First-principles data

ZrO2 (space group Pca2_1, no. 29), In on the Zr site (In_Zr), 1 of 8 replaced; DD-RSH-CAM (remark: doubtful: the result may owe much to the strain of another method's geometry); computed width of the largest electronic gap close to EF 4.385 eV; computed energy gap between occupied and unoccupied states 1.882 eV; maximum atom-resolved spin moment 0.776 μB; vs experimental value: undoped ZrO2 (phase not stated): band gap = 5.6 eV (nominal reported gap)
LuSbI6 (space group C2); rVV10; formation energy from the elements -1.21 eV atom⁻¹
Ti4CuBi2 (space group C2/c), neutral Ti-on-Bi antisite, 28-atom cell, from the pure elements; r²SCAN+rVV10; defect formation energy 1.74 eV
(001) NiSiO3 surface (space group C2/c, no. 15), 9.7 Å thick film; HSE06; mean nearest-neighbor separation 1.677 angstrom; geometric slab thickness excluding atomic radii 8.351 angstrom; closest atom–atom distance 1.550 angstrom
ordered Ba0.25Sr0.75S (space group P4/mmm, no. 123), neutral S vacancy defect (Vac_S) (next to 6 Sr), 32 atoms per supercell; r2SCAN; computed width of the largest electronic gap close to EF 2.296 eV; computed energy gap between occupied and unoccupied states 0.174 eV
Al3Ga2In2Sb7 (space group Imm2, no. 44), Cd on the Al site (Cd_Al) (site 1 of 2), 1 of 6 replaced; SevenNet-0+D3(BJ) (machine-learned potential); substitutional energy 0.19 eV
GaSi3C3N (space group Pm, no. 6), neutral Ga vacancy defect (Vac_Ga), pure-element reservoirs, 32-atom supercell; PBEsol (remark: doubtful); defect formation energy 6.03 eV
Ga2ZnO4 spinel, vanadium on the Zn site, 1 of 4 replaced; PBEsol; substitutional energy 0.98 eV
Ti4SiC2S (space group P-6m2); HSE06; near-Fermi-level density of states (DOS, window half-width ≈ 0.4 eV) 0.282 states/eV per atom
CoCl3, sheet; HISS; VBM depth below vacuum 8.93 eV
(100) melilite-type Nd2Be2SiO7 surface, 3.7 Å thick film; HISS; VBM depth below vacuum 7.20 eV
(110) Hf3MgN surface (space group Cmcm, no. 63), 12.5 Å thick film; HSE06; WF 3.24 eV